Calculated properties

GGA-PBEsol gives Mo-site Sb (Sb_Mo) in MoN₂Ti [#187] (with 25% antimony) an electronic density of states near the Fermi level (within about 0.4 eV) of 0.419 states/eV per atom. r²SCAN predicts that HfZrO₄ (HZO) [#88] has a cell length a of 5.066 Å and a c of 10.40 Å. PBE0@PBE predicts that a two-dimensional crystal of 24H-cadmium iodide (4L) has an ionization energy of 7.28 eV. GGA-PBE gives AsNb₂P(010) surface [#44] (slab thickness = 6.8 Å) an electronic density of states near the Fermi level (within about 0.2 eV) of 0.648 states/eV per atom.